When Co5RhS8 (space group F-43m) is calculated with DFT-r2SCAN, the d ln μ/d ln V of the magnetic moment μ is 2.19 and the bulk modulus (K) is 115 GPa.